First-principles data

Compound & Space group & System & expt. & Functional & Remark & Heat of formation [eV/atom] \\
\hline
HfWRuC & No. 187 & - & - & PET-MAD-S 1.6 (machine-learned potential) & - & -0.30 \\
caesium hexachlorogermanate & No. 225 & - & formation enthalpy -1451 kJ/mol (single crystal, 298 K) & DFT (r2SCAN) & - & -1.65 \\
6H-SiC & P63mc & started as P63mc & formation enthalpy -65.2 kJ/mol (6H, 298 K) & DFT (PBEsol) & - & -0.27 \\
fluorite-type AuIn$_2$ & - & - & formation enthalpy -18 kcal/mol (298.15 K) & DFT (PBEsol) & - & -0.25 \\
hafnium(II) chloride & No. 225 & - & - & DFT (PBEsol) & - & -0.90 \\
IrCuIn$_2$ & No. 123 & - & - & DFT (PBE) & doubtful: it includes the strain energy of another functional's geometry & 0.10 \\
HfMo$_3$N$_4$ & No. 187 & - & - & DFT (PBEsol) & - & -0.67 \\
HfZr$_2$N$_3$ & No. 139 & - & - & LAK & doubtful: it includes the strain energy of another functional's geometry & -1.81 \\